formula  symmetry  theory  result
Mg2PI  P3m1  DFT-PBE  Hill shear modulus 18.59 GPa; Young's modulus (Voigt–Reuss–Hill average) 48.89 GPa; C11 90.44 GPa; C12 24.84 GPa; C13 19.20 GPa
intermetallic BaTiGa4  P6/mmm, no. 191  PET-OMat-S (machine-learned potential)  Hill shear modulus 26.07 GPa; Young's modulus (Voigt–Reuss–Hill average) 67.18 GPa; C11 82.27 GPa; C12 35.28 GPa; C13 42.55 GPa; C33 71.49 GPa
CdZnSiO4  Imma, no. 74  MACE-MPA-0 (machine-learned potential)  Hill shear modulus 49.41 GPa; Young's modulus (Voigt–Reuss–Hill average) 134.3 GPa
ordered HgS0.75Se0.25  P3m1, no. 156  SevenNet-l3i5 (machine-learned potential)  Hill shear modulus 12.84 GPa; Young's modulus (Voigt–Reuss–Hill average) 35.30 GPa; C11 64.79 GPa; C12 41.14 GPa; C13 33.94 GPa; C33 73.51 GPa